Q: What does vdW-DF-C09 give for AuAg₃ (space group C2/m, #12)?
A: The electronic density of states near the Fermi level (within about 0.4 eV) is 0.263 states/eV per atom.

Task: estimate the r²SCAN result for ordered YTe₀.₅Se₀.₅ (space group P4mm, #99).
Answer: electronic density of states near the Fermi level (within about 0.4 eV) 0.482 states/eV per atom

Q: What does N12 give for Lu₂Pt (space group Pnma, #62)?
A: The electronic density of states near the Fermi level (within about 0.4 eV) is 0.855 states/eV per atom.

Task: estimate the PBEsol result for Ir substituting for Cu in θ-Al2Cu (space group I4/mcm) (25% Ir).
Answer: electronic density of states near the Fermi level (within about 0.4 eV) 0.383 states/eV per atom

Task: estimate the HSE06+D3(BJ) result for NbSn₂S₃Se₃ (space group P3m1, #156).
Answer: electronic density of states near the Fermi level (within about 0.4 eV) 0.169 states/eV per atom

Task: estimate the PBEsol result for a neutral vacancy on the Ru sublattice (14-fold site) in Ru₆GeSi₅ (space group Pmmm, #47) (simulation box of 24 atoms).
Answer: electronic density of states near the Fermi level (within about 0.4 eV) 0.281 states/eV per atom

Task: estimate the r²SCAN+SOC result for MgRhPtAl (space group F4̄3m, #216).
Answer: electronic density of states near the Fermi level (within about 0.4 eV) 0.371 states/eV per atom

Task: estimate the vdW-DF-cx result for Ge substituting for Ga (9-fold site) in Mg₂Ga (space group P31c, #159) (1 of 18 replaced) (remark: doubtful: the cells may differ in a second way, such as a distortion that only some of them made, so their differences needn't come from the stated change).
Answer: electronic density of states near the Fermi level (within about 0.4 eV) 0.318 states/eV per atom

Q: What does r²SCAN give for a neutral Mg antisite on the La site (next to 12 La) in MgLa₇ (space group Fm3̄m, #225) (simulation box of 32 atoms)?
A: The electronic density of states near the Fermi level (within about 0.4 eV) is 1.264 states/eV per atom.

Task: estimate the HSE06 result for Mo substituting for Mg in AlB2-type magnesium diboride (space group P6/mmm, #191) (1 of 8 replaced).
Answer: electronic density of states near the Fermi level (within about 0.4 eV) 0.253 states/eV per atom

Task: estimate the r²SCAN+D3(BJ) result for a neutral Al antisite on the Li site (next to 8 Al, 2 Li and 2 Mg) in Li₃MgAl₄ (space group P4̄m2, #115) (simulation box of 32 atoms) (remark: doubtful).
Answer: electronic density of states near the Fermi level (within about 0.4 eV) 0.336 states/eV per atom

Q: What does r²SCAN give for Sr₅Ca (space group P6̄2m, #189)?
A: The electronic density of states near the Fermi level (within about 0.4 eV) is 1.486 states/eV per atom, the GH is 6.80 GPa, the E_VRH is 17.31 GPa, the elastic stiffness c11 is 21.91 GPa, the elastic stiffness c12 is 10.87 GPa and the elastic stiffness c13 is 4.36 GPa.

Task: estimate the LDA result for a neutral vacancy on the Se sublattice (site 1 of 3) in W₃VS₅Se₃ (space group P3m1, #156) (simulation box of 36 atoms).
Answer: electronic density of states near the Fermi level (within about 0.4 eV) 0.189 states/eV per atom

Task: estimate the LDA result for ordered K₀.₅Na₀.₅TcCl₆ (space group R3̄m, #166).
Answer: electronic density of states near the Fermi level (within about 0.4 eV) 0.850 states/eV per atom

Q: What does r²SCAN+D3(BJ)-ATM give for Pd₆Cu₅Ge (space group Cmmm, #65)?
A: The electronic density of states near the Fermi level (within about 0.4 eV) is 0.267 states/eV per atom.

Task: estimate the r²SCAN+D3(BJ)-ATM result for Hf₃WO₈ (space group P2, #3).
Answer: electronic density of states near the Fermi level (within about 0.4 eV) 0.503 states/eV per atom

Q: What does HSE06 give for neutral He in an interstitial position in Rb₂NbCl₆ (space group Fm3̄m, #225) (simulation box of 36 atoms) (remark: doubtful: the run may have ended in a false, metastable or unconverged electronic or spin state)?
A: The electronic density of states near the Fermi level (within about 0.4 eV) is 0.451 states/eV per atom.

Task: estimate the r²SCAN result for a neutral Sc-on-Au antisite in ScAu4Zn3 (space group P4/mmm) (32-atom cell).
Answer: electronic density of states near the Fermi level (within about 0.4 eV) 0.367 states/eV per atom

Task: estimate the HSE06 result for Sc4Sb3Se (space group Cmmm).
Answer: electronic density of states near the Fermi level (within about 0.4 eV) 0.266 states/eV per atom

Q: What does PBEsol give for Sr₂IrPt₃Ga₄ (space group P4̄m2, #115) (remark: doubtful: it relaxed to a cell whose proportions differ from the given one's by over 8%)?
A: The electronic density of states near the Fermi level (within about 0.4 eV) is 0.424 states/eV per atom.

Task: estimate the BEEF-vdW result for Bi substituting for Ge in Ta₄AlGe (space group I422, #97) (1 of 4 replaced).
Answer: electronic density of states near the Fermi level (within about 0.4 eV) 0.636 states/eV per atom

Q: What does GAM give for Au substituting for Pd in Hf2PdAg3 (space group P4mm) (1 in 4)?
A: The electronic density of states near the Fermi level (within about 0.4 eV) is 0.469 states/eV per atom.

Q: What does SG4 give for Zn₂Sn₂BiAsSb₂ (space group P1, #1)?
A: The electronic density of states near the Fermi level (within about 0.4 eV) is 0.081 states/eV per atom and the ΔH_mix relative to ZnSnAsSb (Cc) and ZnSnBiSb (Cc) is 6.592 meV atom⁻¹.

Task: estimate the r²SCAN-L result for AlB2-type NbB2 (space group P6/mmm).
Answer: electronic density of states near the Fermi level (within about 0.4 eV) 0.343 states/eV per atom

Task: estimate the r²SCAN+rVV10 result for Ta₂NbWS₈ (space group P6̄m2, #187).
Answer: electronic density of states near the Fermi level (within about 0.4 eV) 0.486 states/eV per atom

Task: estimate the HISS result for Sb substituting for P (6-fold site) in SrHfP2 (space group R3m) (1 in 14).
Answer: electronic density of states near the Fermi level (within about 0.4 eV) 0.056 states/eV per atom

Q: What does PBEsol+D3(BJ) give for BeCu₂GeSe₄ (space group I4̄2m, #121)?
A: The electronic density of states near the Fermi level (within about 0.4 eV) is 0.197 states/eV per atom.

Task: estimate the PBEsol result for P substituting for Te in BaLaTe₂ (space group R3̄m, #166) (1 of 14 replaced).
Answer: electronic density of states near the Fermi level (within about 0.4 eV) 0.449 states/eV per atom

Q: What does r²SCAN+rVV10 give for Zn substituting for Fe in cubic perovskite strontium ferrate(IV) (space group Pm3̄m, #221) (1 of 8 replaced)?
A: The electronic density of states near the Fermi level (within about 0.4 eV) is 0.120 states/eV per atom, the spin polarization near the Fermi level is 9.65 %, the net μ_spin per cell is 25.98 μB and the highest spin moment of any atom is 3.251 μB.

Task: estimate the r²SCAN result for a neutral In antisite on the P site (site 1 of 3) in In₆N₂P₃Sb (space group Pm, #6) (simulation box of 24 atoms).
Answer: electronic density of states near the Fermi level (within about 0.4 eV) 0.235 states/eV per atom

Q: What does PBEsol give for Sr₂PtCu₃As₄ (space group P4̄m2, #115)?
A: The electronic density of states near the Fermi level (within about 0.4 eV) is 0.384 states/eV per atom.

Q: What does PBEsol give for ordered HgSn₀.₅Ge₀.₅As₂ (space group Fmm2, #42)?
A: The electronic density of states near the Fermi level (within about 0.4 eV) is 0.208 states/eV per atom.